Computed values

We ran PBEsol+DMFT on Ti2WCu in P4/mmm and found that its largest lasting moment of a d shell in the paramagnet is 0.107 μB, its largest instantaneous moment of a d shell is 1.622 μB and its mass enhancement of the quasiparticles is 1.102. When CrFeCoSi in F-43m is calculated with PBEsol+DMFT, the largest lasting moment of a d shell in the paramagnet is 1.959 μB and the largest instantaneous moment of a d shell is 2.634 μB. We ran PBEsol+DMFT on Sr2NiSi3 in Pmm2 and found that its largest lasting moment of a d shell in the paramagnet is 0.051 μB, its largest instantaneous moment of a d shell is 0.920 μB and its mass enhancement of the quasiparticles is 1.083. We ran PBEsol+DMFT on TiNbCN in P4/mmm (on the lattice of ZrNbCN) and found that its largest lasting moment of a d shell in the paramagnet is 0.124 μB, its largest instantaneous moment of a d shell is 1.642 μB and its mass enhancement of the quasiparticles is 1.159. We ran PBEsol+DMFT on TiPtSe4 in P-3m1 and found that its largest lasting moment of a d shell in the paramagnet is 0.083 μB, its largest instantaneous moment of a d shell is 1.466 μB and its mass enhancement of the quasiparticles is 1.093. When A15 V3Ge in Pm-3n (+1.2% shear strain between [001] and [110]) is calculated with PBEsol+DMFT, the largest lasting moment of a d shell in the paramagnet is 0.312 μB, the largest instantaneous moment of a d shell is 1.889 μB and the mass enhancement of the quasiparticles is 1.324. We ran PBEsol+DMFT on Fe5Pt in Cmmm and found that its largest lasting moment of a d shell in the paramagnet is 2.253 μB and its largest instantaneous moment of a d shell is 2.605 μB. We ran PBEsol+DMFT on W5NbRh2 in P-4m2 and found that its largest lasting moment of a d shell in the paramagnet is 0.096 μB, its largest instantaneous moment of a d shell is 1.702 μB and its mass enhancement of the quasiparticles is 1.058. When Cr3SnGe2 in P6/mmm is calculated with PBEsol+DMFT, the largest lasting moment of a d shell in the paramagnet is 0.555 μB, the largest instantaneous moment of a d shell is 2.056 μB and the mass enhancement of the quasiparticles is 1.542. We ran PBEsol+DMFT on V4CrFe in P4/mmm (-1% biaxial strain in the (001) plane) and found that its largest lasting moment of a d shell in the paramagnet is 0.197 μB, its largest instantaneous moment of a d shell is 1.916 μB and its mass enhancement of the quasiparticles is 1.280. We ran PBEsol+DMFT on TiAlC2 in P4/mmm (on the lattice of HfAlC2) and found that its largest lasting moment of a d shell in the paramagnet is 0.000 μB, its largest instantaneous moment of a d shell is 1.448 μB and its mass enhancement of the quasiparticles is 1.019. When RhIn2 in Fm-3m is calculated with PBEsol+DMFT, the largest lasting moment of a d shell in the paramagnet is 0.035 μB, the largest instantaneous moment of a d shell is 1.109 μB and the mass enhancement of the quasiparticles is 1.056. We ran PBEsol+DMFT on NbZr2Zn3 in P4/mmm and found that its largest lasting moment of a d shell in the paramagnet is 0.223 μB, its largest instantaneous moment of a d shell is 1.785 μB and its mass enhancement of the quasiparticles is 1.076. When ZrTiPt in P4/nmm is calculated with PBEsol+DMFT, the largest lasting moment of a d shell in the paramagnet is 0.099 μB, the largest instantaneous moment of a d shell is 1.630 μB and the mass enhancement of the quasiparticles is 1.075. We ran PBEsol+DMFT on titanium arsenide (TiAs) in P63/mmc and found that its largest lasting moment of a d shell in the paramagnet is 0.110 μB, its largest instantaneous moment of a d shell is 1.617 μB and its mass enhancement of the quasiparticles is 1.202. When Nb3Se2 in I4/mmm is calculated with PBEsol+DMFT, the largest lasting moment of a d shell in the paramagnet is 0.074 μB, the largest instantaneous moment of a d shell is 1.726 μB and the mass enhancement of the quasiparticles is 1.104. When L12 VPt3 (+2% uniaxial strain along [111], other dimensions held) is calculated with PBEsol+DMFT, the largest lasting moment of a d shell in the paramagnet is 1.407 μB, the largest instantaneous moment of a d shell is 2.245 μB and the mass enhancement of the quasiparticles is 2.143. When Ca3CoC4 in C2/m (+1% biaxial strain in the (100) plane, other dimensions held) is calculated with PBEsol+DMFT, the largest lasting moment of a d shell in the paramagnet is 0.438 μB, the largest instantaneous moment of a d shell is 1.379 μB and the mass enhancement of the quasiparticles is 1.856. When NbSe4 in P4/mcc is calculated with PBEsol+DMFT, the largest lasting moment of a d shell in the paramagnet is 0.058 μB, the largest instantaneous moment of a d shell is 1.687 μB and the mass enhancement of the quasiparticles is 1.056. We ran PBEsol+DMFT on Co7Ag in Fm-3m and found that its largest lasting moment of a d shell in the paramagnet is 1.067 μB, its largest instantaneous moment of a d shell is 1.707 μB and its mass enhancement of the quasiparticles is 3.151. We ran PBEsol+DMFT on Hf2ZrTiN4 in Pmmm and found that its largest lasting moment of a d shell in the paramagnet is 0.147 μB, its largest instantaneous moment of a d shell is 1.443 μB and its mass enhancement of the quasiparticles is 1.111. When MgRuGa in I4mm is calculated with PBEsol+DMFT, the largest lasting moment of a d shell in the paramagnet is 0.071 μB, the largest instantaneous moment of a d shell is 1.372 μB and the mass enhancement of the quasiparticles is 1.111. When ruthenium dioxide (RuO2) in P42/mnm (+1.12% shear strain between [100] and [001]) is calculated with PBEsol+DMFT, the largest lasting moment of a d shell in the paramagnet is 0.663 μB, the largest instantaneous moment of a d shell is 1.664 μB and the mass enhancement of the quasiparticles is 1.685. When NiCu2 in P-3m1 is calculated with PBEsol+DMFT, the largest lasting moment of a d shell in the paramagnet is 0.198 μB, the largest instantaneous moment of a d shell is 1.000 μB and the mass enhancement of the quasiparticles is 1.737. We ran PBEsol+DMFT on Ru2RhAl3 in Cmmm and found that its largest lasting moment of a d shell in the paramagnet is 0.116 μB, its largest instantaneous moment of a d shell is 1.377 μB and its mass enhancement of the quasiparticles is 1.166. When LiRhO2 in R3m is calculated with PBEsol+DMFT, the largest lasting moment of a d shell in the paramagnet is 0.000 μB and the largest instantaneous moment of a d shell is 0.987 μB. We ran PBEsol+DMFT on W2MoGeC4 in P3m1 and found that its largest lasting moment of a d shell in the paramagnet is 0.197 μB, its largest instantaneous moment of a d shell is 1.763 μB and its mass enhancement of the quasiparticles is 1.071. When TaZr2TiN4 in Cmmm is calculated with PBEsol+DMFT, the largest lasting moment of a d shell in the paramagnet is 0.156 μB, the largest instantaneous moment of a d shell is 1.451 μB and the mass enhancement of the quasiparticles is 1.105. We ran PBEsol+DMFT on Nb2AlN in R-3m and found that its largest lasting moment of a d shell in the paramagnet is 0.119 μB, its largest instantaneous moment of a d shell is 1.693 μB and its mass enhancement of the quasiparticles is 1.115. When MnCr2Se4 in P-1 (-1% biaxial strain in the (001) plane) is calculated with PBEsol+DMFT, the largest lasting moment of a d shell in the paramagnet is 4.543 μB and the largest instantaneous moment of a d shell is 4.598 μB. When Hf2W3VC6 in P3m1 is calculated with PBEsol+DMFT, the largest lasting moment of a d shell in the paramagnet is 0.175 μB, the largest instantaneous moment of a d shell is 1.755 μB and the mass enhancement of the quasiparticles is 1.058. We ran PBEsol+DMFT on TaV in P4/nmm (2 + 2 superlattice) and found that its largest lasting moment of a d shell in the paramagnet is 0.409 μB, its largest instantaneous moment of a d shell is 1.914 μB and its mass enhancement of the quasiparticles is 1.260.